At the r2SCAN level, oxygen vacancy near the a-ZrO<sub>2</sub>/a-Al<sub>2</sub>O<sub>3</sub> interface (0.6 Å into the a-ZrO<sub>2</sub> from interface 1) (remark: one site in one model; the glass itself may hold the carrier; a lower structure may be missing; the same calculation in HSE06 missed its lab check) shows a defect level (+2/+1) above E<sub>V</sub> of a-ZrO<sub>2</sub> of 3.22 eV.